Calculations on the gas-phase dissociative electron attachment e⁻ + CF2=CFCH=CH2 → C2F3⁻ + C2H3 (parent molecule: 1,1,2-trifluoro-1,3-butadiene) with CCSD(T)//ωB97X-D3(BJ) (remark: not checked against measurements) yield a thermochemical threshold energy at 0 K of 2.94 eV.

Calculations on gaseous Ga(OMe)2 (name: dimethoxogallium) with ωB97X-D3(BJ) yield a zero-point energy of 2.258 eV.

Calculations on a hydrogen interstitial defect paired with silicon replacing hafnium in ferroelectric orthorhombic hafnium dioxide (charge +1, C1 symmetry, local vibrational mode: the 2nd highest of 2, a bend or wag of H across its bond to O) with r²SCAN yield an isotope shift of the harmonic wavenumber (D in place of the defect's H) of -318.6 cm-1, a harmonic H/D wavenumber ratio (D in place of the defect's H) of 1.357 and an isotope shift of the harmonic wavenumber (¹⁸O in place of ¹⁶O at an O 0.98 Å from the defect's H) of -3.4 cm-1.

With r²SCAN, we obtain for interstitial H in non-crystalline Ga-Zn oxide of metal ratio Ga:Zn = 2:1 (site-averaged, O coordinated to 3 Ga) (remark: a learned potential made the glass; not checked against measurements) an energy relative to the average O site (charge +1) of 0.16 eV.

Calculations on the reaction O-[C5H15N2Si]* + HfCl4 → O-HfCl3* + [C5H15N2Si]Cl at a full inhibitor layer of tris(dimethylamino)(methyl)silane (bound by SiMe(NMe2)3 + H* → SiC5H15N2* + C2H7N; 1.4 per nm²), less one molecule per cell, on OH-terminated amorphous SiO2 (4.1 OH nm⁻²) (1.45 nm² periodic slab, gas held at 10 Pa) with transition-state theory on HSE06-D3(BJ)//r2SCAN+rVV10 (remark: not checked against measurements; one patch of a glass that a learned potential made; the slab has a lower form; with estimated vibrations) yield a log10 of the net rate per site in s⁻¹, ignoring competing reactions (150 °C) of -10.2, a log10 of the net rate per site in s⁻¹, ignoring competing reactions (250 °C) of -5.8 and a log10 of the net rate per site in s⁻¹, ignoring competing reactions (350 °C) of -4.2.

With HSE06+D3(BJ)//r2SCAN+rVV10, we obtain for a 4-atom W cluster on bare AlN(10-10) (lowest form found, unreacted with the surface) (remark: the same calculation in r2SCAN+rVV10 missed its lab check) a binding energy per atom against isolated adatoms (positive if bound) of 1.91 eV, a binding energy per atom against free atoms (positive if bound) of 5.29 eV and an energy to split into adsorbed clusters of 2 and 2 atoms of 2.07 eV.

Calculations on an oxygen interstitial defect paired with a hydrogen interstitial defect in zinc-blende SiGe (an ordered alloy, charge -1, Cs symmetry, local vibrational mode: the 3rd highest of 8, shared by the defect's O and H) with HSE06 at r2SCAN's lattice yield a harmonic wavenumber (64-site cell, one k-point) of 906 cm-1.

With PBEsol on rescaled r2SCAN geometries, we obtain for the Mo_Al-N_i pair in aluminium (Al) (Fm-3m, No. 225) (supercell of 108 sites, pair distance 4.29 Å, 1 shared host neighbour, N with 4 neighbouring Al) (remark: not checked against measurements; takes r2SCAN's k-mesh correction, which is too large for this functional; the interaction reaches far, so further shells and periodic images may matter; may not be converged with the k-mesh) a binding energy (positive if they attract) of 0.153 eV.

Calculations on gaseous Sn(OEt) (name: ethoxotin) with ωB97M-V//ωB97X-D3(BJ) (remark: not checked against measurements) yield a vertical ionization energy of 6.67 eV, an adiabatic ionization energy of 6.35 eV, a vertical electron affinity of 0.75 eV, an adiabatic electron affinity of 0.91 eV and an anion vertical detachment energy of 1.00 eV.

Calculations on the reaction Ru(CH3)Cl(CO)3* + H* → RuCl(CO)3* + CH4* on Al-terminated RuAl(100) with r2SCAN+rVV10//rev-vdW-DF2 (remark: the same calculation in rev-vdW-DF2 missed its lab check) yield an activation barrier from the separately adsorbed reactants of 1.01 eV.

Calculations on wurtzite GaN with 16.7% Zn and 16.7% Hf on the cation sublattice ((0001)-oriented film at 0% biaxial strain, single Ga32Zn8Hf8N48 special quasirandom structure, monodomain) with r2SCAN+rVV10 yield a clamped-ion piezoelectric constant e33 of -0.90 C/m², an internal-strain part of the piezoelectric constant e33 of 2.51 C/m² and a clamped-ion elastic constant C33 of 407 GPa.

With HSE, we obtain for ruthenium replacing zinc in wurtzite zinc(II) oxide (energetically preferred configuration in each charge state) (remark: not checked against measurements) a change in formation energy at a hydrostatic volume change of -1.5% (charge 0) of 89 meV, a change in formation energy at a hydrostatic volume change of +1.5% (charge 0) of -86 meV, a change in formation energy at +2% biaxial strain in the (001) plane (charge 0) of -154 meV, a change in formation energy at -1% strain under uniaxial stress along [100] in the most favourable orientation (charge 0) of 9 meV and a change in formation energy at +1% strain under uniaxial stress along [100] in the most favourable orientation (charge 0) of -36 meV.